{"formula": "ordered Mg₀.₄Zn₀.₆S₀.₈Se₀.₂", "sg": "Cm", "case": "(010) facet, 7.8 Å thin film", "xc": "HSE06", "surface energy [J/m2]": 0.49}
{"formula": "SnTaHfSe₆", "sg": "Cm", "xc": "r2SCAN+D3(BJ)", "mean atomic volume [Å^3/atom]": 24.9}
{"formula": "Pt₂Ru₃Cr", "sg": "Pm", "xc": "r2SCAN", "density of states within about 0.4 eV of the Fermi energy [states/eV per atom]": 0.909}
{"formula": "Ni₂DySi₂", "sg": "I4/mmm", "xc": "MGGAC", "net magnetic moment μ [Bohr magnetons per atom]": 1.03}
{"formula": "Ag2HgSnS2Se2", "sg": "P1", "xc": "PBEsol", "mean atomic volume [Å^3/atom]": 25.6}
{"formula": "PtPdMnO₆", "sg": "P312", "xc": "B3PW91", "theoretical bandgap [eV]": 2.65}
{"formula": "Mg₄N₂HF", "sg": "Imma", "xc": "r2SCAN", "remark": "doubtful: the cell and its end members may not have kept one structure", "ΔE_mix vs. Fd3̄m Mg₂NF and Fd3̄m Mg₂NH [meV atom⁻¹]": 3.450}
{"formula": "WSrBa₂O₆", "sg": "C2/m", "case": "(010) facet, 12.0 Å thin film", "xc": "PBEsol", "surface energy [J/m2]": 0.83}
{"formula": "ScSe2", "sg": "P-1", "xc": "rVV10", "mean atomic volume [Å^3/atom]": 25.8}
{"formula": "Ni₃Fe₂Mn", "sg": "Amm2", "case": "(010) facet, 3.4 Å thin film", "xc": "BEEF-vdW", "electron work function [eV]": 4.54}
{"formula": "Al₃Cu₂Rh", "sg": "P3̄m1", "case": "neutral N in an interstitial position (Nᵢ), calculated in a cell of 36 atoms", "xc": "PBEsol", "density of states within about 0.4 eV of the Fermi energy [states/eV per atom]": 0.271}
{"formula": "ordered Hf₁.₅Ti₀.₅CrSi₂", "sg": "Amm2", "xc": "SevenNet-0 (machine-learned potential)", "formation energy from the elements [eV atom⁻¹]": -0.68}